Computed values

r²SCAN predicts that a neutral Ti vacancy (13-fold site) in Ti5Mo in P-1 (36-atom cell) has a mean density of states in a window of roughly ±0.4 eV centred on EF of 1.200 states/eV per atom.